CaHg₃ (#194) by r²SCAN → total magnetic moment per atom 0.00 Bohr magnetons per atom
Sc₄Ga₂O (#139) by r²SCAN → total magnetic moment per atom 0.00 Bohr magnetons per atom